Calculated properties

1. RuCoNiAl3 [P4mm, no. 99], +1% biaxial strain in the (001) plane: DFT-HSE06 density of states within about 0.2 eV of the Fermi level 0.196 states/eV per atom, energy relative to the unstrained cell 2.912 meV/atom, mean in-plane stress, positive in tension 3.891 GPa
2. TaV3Sn4 [Amm2]: r²SCAN+SOC (remark: doubtful: it includes the strain energy of another functional's geometry) energy of mixing from VSn and TaSn in the I4/mmm structure 24.67 meV/atom
3. AsSBr [P-1, no. 2]: optB88-vdW hole mass (harmonic mean over directions) 0.993 m_e
4. Zr2MoPd [P4/mmm, no. 123], on the lattice of Ta2MoPd: PBEsol+SOC density of states within about 0.2 eV of the Fermi level 0.594 states/eV per atom, mean Fermi velocity 3.541 10⁵ m/s
5. WNi3 [R-3m]: DFT-r2SCAN volume 11.8 Å³ per atom
6. WTi5N3 [P3m1, no. 156], on the lattice of WMo5N3: r²SCAN+SOC density of states within about 0.2 eV of the Fermi level 0.885 states/eV per atom
7. Ti2HgBr4 [C2/m, no. 12]: DFT-r2SCAN lattice constant a 19.46 Å, lattice constant b 3.423 Å, lattice constant c 6.200 Å, density 4.956 g/cm³, mean distance to the nearest neighbour 2.714 Å, β of the conventional cell 91.70 °
8. LaNiCu2 [R-3m, no. 166]: DFT-r2SCAN volume 18.1 Å³ per atom
9. Zr2InC [R-3m, no. 166]: DFT-r2SCAN formation energy -0.85 eV per atom
10. In4Al2P3Sb3 [P3m1, no. 156], +0.8% uniaxial strain along [11-20]: DFT-r2SCAN volume 28.5 Å³ per atom
11. CaZn3S4 [Amm2, no. 38]: DFT-PBEsol (remark: without LO-TO splitting) highest zone-center phonon frequency 341 cm⁻¹
12. PdAg3 [P6_3/mmc, no. 194]: vdW-DF3-opt2 volume 16.6 Å³ per atom